First-principles data

monoclinic TaNbO5 (Cm) by PBEsol → electron band mass 0.74 m_0
Ba2BiI (R-3m) by r2SCAN-L → electron band mass 0.42 m_0
tetragonal SnGe2SiTe8 (P-4) by r²SCAN (remark: doubtful: it relaxed to a cell whose proportions differ from the given one's by over 8%) → electron band mass 0.55 m_0
monoclinic Ca2HgBr6 (C2/m), atomically thin sheet, 1 ML by rVV10 → electron band mass 0.76 m_0
monoclinic K2MgZrS4 (P2/m) by PBEsol → electron band mass 0.55 m_0
triclinic NbSe2Cl2 (P-1), atomically thin sheet, number of layers: 2 by rev-vdW-DF2 → electron band mass 2.32 m_0
W2MoS4Te2 (Cm), sheet, 2 layers by LDA (remark: doubtful) → electron band mass 0.61 m_0
triclinic Ba2Sr4Te5S (P-1) by PBEsol (remark: doubtful) → electron band mass 0.36 m_0
Y2ScN3 (P-3m1) by HSE06 → electron band mass 0.23 m_0
SrZnO2 (Pna21) by PBEsol → electron band mass 0.34 m_0
triclinic HgVO3 (P-1) by LDA+U (remark: doubtful) → electron band mass 1.30 m_0
monoclinic SrAlNbO5 (C2/c) by r²SCAN (remark: doubtful) → electron band mass 1.36 m_0
m-GaTe, atomically thin sheet, number of layers: 2 by LDA → electron band mass 0.25 m_0
rhombohedral Cs3Rb2AuBi2 (R-3m) by PBEsol → electron band mass 0.15 m_0
monoclinic CsTiO6I (C2) by PBEsol → electron band mass 0.77 m_0
monoclinic ZnHgSe2 (Cm) by HSE06 → electron band mass 0.07 m_0
orthorhombic Mg4BeZnS4Se2 (Amm2) by PBEsol → electron band mass 0.35 m_0
Hf2TiS3Se3 (R3) by r2SCAN+D3(BJ) → electron band mass 0.65 m_0
RbKNaSb (F-43m) by HISS → electron band mass 0.14 m_0
MgZnGa2Al2O8 (Imm2) by PBEsol → electron band mass 0.30 m_0
CsLiCdTe2 (I-4m2) by PBEsol+D3 → electron band mass 0.16 m_0
BiSbO4 (I41/a) by r²SCAN → electron band mass 0.72 m_0
orthorhombic CaZnSe2 (Cmmm) by MGGAC → electron band mass 0.27 m_0
trigonal YSiTe3 (P-31m) by optB88-vdW → electron band mass 0.45 m_0
NaLiO2 (P63/mmc) by SCAN+rVV10 → electron band mass 0.56 m_0
orthorhombic CuAgZnBr4 (P222) by GFN1-xTB (tight binding) (remark: doubtful: it relaxed to a cell whose proportions differ from the given one's by over 8%) → electron band mass 0.63 m_0
monoclinic InGaNb2O8 (P2) by OFR2 → electron band mass 1.32 m_0
monoclinic Li3Tl2Br5 (C2/m) by r2SCAN+SOC → electron band mass 0.80 m_0
monoclinic Ga2Te5 (C2/m) by LDA (remark: doubtful: the gap is so narrow that the bands may be inverted) → electron band mass 0.35 m_0
orthorhombic CsMgZn3P3 (Pmm2) by r2SCAN-L → electron band mass 0.27 m_0
rhombohedral Pb4SSe2Te (R3m) by optPBE-vdW (remark: doubtful) → electron band mass 0.14 m_0
orthorhombic Pb2Cd6Se4TeS3 (Fmm2) by r²SCAN → electron band mass 0.25 m_0